DFT results

crystal	symmetry	case	theory	density of states within about 0.4 eV of the Fermi level [states/eV per atom]
Nb₂B₃	C2/c	gallium-on-boron substitution (site 1 of 3), 1/30 substitution	r²SCAN	0.280
Mo₃Se₃I	R-3	neutral selenium on the iodine site, 28-atom simulation cell	GFN1-xTB (tight binding)	1.123
V3RhAu	I4mm	Ag substituting for Rh, 1 in 5	LDA	0.902
Sc₄AsS₄	I4/m	-	PBEsol	0.288
V5Cr	P63/mmc	neutral V vacancy (12-fold site), 36-atom cell	HSE06	0.480
Sr₃IrN₃	P6₃/m	carbon-on-nitrogen substitution, 1/12 substitution	r²SCAN	0.551
Sr₂TiPd₃As₄	P-4m2	-	PBEsol	0.470
TaNbC2	R3m	-	r2SCAN+SOC	0.333